DFT results

| compound | system | method | remark | smallest pseudocubic lattice constant [angstrom] | middle pseudocubic lattice parameter [angstrom] | longest pseudocubic lattice parameter [angstrom] |
|---|---|---|---|---|---|---|
| tetragonal (P42/nmc) HfO2 with La on 12.5% of the cation sites and Mo on 6.25% of the cation sites | stress-free, one quasi-random Hf26La4Mo2O64 cell | DFT (r2SCAN) | not checked against measurements; the tetragonal cell is distorted, and is tetragonal only on average | 5.144 | 5.145 | 5.337 |
| antipolar orthorhombic Pbca HfO2 with a silicon cation fraction of 6.25% | Hf30Si2O64 SQS supercell, one configuration, matched to the polar phase's (001) plane at -3% biaxial strain, own lowest-energy orientation | DFT (LDA) | not checked against measurements | 4.800 | 5.051 | 5.174 |
| Ti-doped tetragonal HfO2 (P42/nmc) with 3.12% of the cation sites substituted | cell and ions relaxed to zero stress, single Hf31TiO64 SQS cell | DFT (LDA) | not checked against measurements | 5.000 | 5.000 | 5.098 |
| ZrO2, polar orthorhombic phase (Pca21) | coherent with the (111) plane of the polar phase at +2% biaxial strain, in its own most stable orientation | r²SCAN+rVV10 | not checked against measurements | 5.101 | 5.115 | 5.321 |
| non-polar orthorhombic (Pbcn) HfO2 with Y on 6.25% of the cation sites and compensating vacancies on 1.56% of the O sites, with the dopants filling adjacent cation planes in turn, normal to the polar phase's b axis | Hf30Y2O63 cell at its equilibrium lattice parameters | r²SCAN+rVV10 | - | 4.944 | 5.214 | 5.700 |
| Al,Gd-codoped t-ZrO2 (P42/nmc) with 6.25% Al and 6.25% Gd on the cation sublattice and 3.12% of O sites vacant for charge compensation | cell and ions relaxed to zero stress, single Zr28Al2Gd2O62 SQS cell | DFT (r2SCAN) | not checked against measurements | 5.090 | 5.136 | 5.155 |
| Pbcn-HfO2 containing 3.12 at.% V (cation basis) and 1.56 at.% N (anion basis) | cell and ions relaxed to zero stress, single Hf31VO63N SQS cell | DFT (r2SCAN) | not checked against measurements | 4.893 | 5.206 | 5.736 |
| Pbca-Hf0.75Zr0.25O2 (antipolar orthorhombic polymorph) | cell and ions relaxed to zero stress, single Hf24Zr8O64 SQS cell | DFT (r2SCAN) | - | 5.016 | 5.071 | 5.239 |
| P21/c ZrO2 co-doped with 12.5% Gd and 6.25% Si on the cation sublattice, charge-compensated by vacancies on 3.12% of O sites | cell and ions relaxed to zero stress, single Zr26Gd4Si2O62 SQS cell | DFT (r2SCAN) | not checked against measurements | 5.209 | 5.235 | 5.361 |
| antipolar orthorhombic Pbca HfO2 with a calcium cation fraction of 3.12% and a compensating oxygen-vacancy concentration of 1.56% of O sites | Hf31CaO63 SQS supercell, one configuration, matched to the polar phase's (111) plane at -1% biaxial strain, own lowest-energy orientation | DFT (r2SCAN) | not checked against measurements | 5.001 | 5.066 | 5.224 |
| monoclinic P21/c phase of Hf0.25Zr0.75O2 with 6.25% uncompensated vacancies on the O sublattice | cell and ions relaxed to zero stress, single Zr24Hf8O60 SQS cell | DFT (LDA) | not checked against measurements | 5.056 | 5.176 | 5.197 |
| antipolar orthorhombic Pbca Hf0.5Zr0.5O2 with an yttrium cation fraction of 6.25% and a compensating oxygen-vacancy concentration of 1.56% of O sites | Hf15Zr15Y2O63 SQS supercell, one configuration, matched to the polar phase's (001) plane at +2% biaxial strain, own lowest-energy orientation | DFT (r2SCAN) | not checked against measurements | 4.969 | 5.168 | 5.384 |
| Hf0.5Zr0.5O2 in the tetragonal P42/nmc structure with La replacing 6.25% of the cations, charge-balanced by vacancies on 1.56% of the O sites | Hf15Zr15La2O63 SQS supercell, one configuration, matched to the polar phase's (001) plane at -1% biaxial strain, own lowest-energy orientation | DFT (LDA) | not checked against measurements | 4.972 | 5.077 | 5.173 |
| antipolar orthorhombic (Pbca) Hf0.5Zr0.5O2 with Al on 6.25% of the cation sites, Sc on 6.25% of the cation sites and compensating vacancies on 3.12% of the O sites | stress-free, one quasi-random Hf14Zr14Al2Sc2O62 cell | DFT-PBEsol | not checked against measurements | 5.008 | 5.042 | 5.181 |
| P21/c-phase HfO2 with 6.25% of the cation sites taken by Sc and 3.12% of the anion sites taken by F | cell and ions relaxed to zero stress, single Hf30Sc2O62F2 SQS cell | DFT (LDA) | not checked against measurements | 5.054 | 5.133 | 5.220 |
| Al,Y-codoped t-Hf0.5Zr0.5O2 (P42/nmc) with 6.25% Al and 6.25% Y on the cation sublattice and 3.12% of O sites vacant for charge compensation | cell and ions relaxed to zero stress, single Hf14Zr14Al2Y2O62 SQS cell | DFT (r2SCAN) | not checked against measurements; the tetragonal cell is distorted, and is tetragonal only on average | 5.104 | 5.110 | 5.161 |